1. AgIn₂SbTe₂ in I4̄m2: hybrid DFT (HSE06) highest principal lattice thermal conductivity at 300 K from the Peierls–Boltzmann equation with the HSE06 hybrid functional 3.53 W/mK, κL enhancement of the isotopically pure crystal over natural abundance at 300 K in HSE06 0.39 %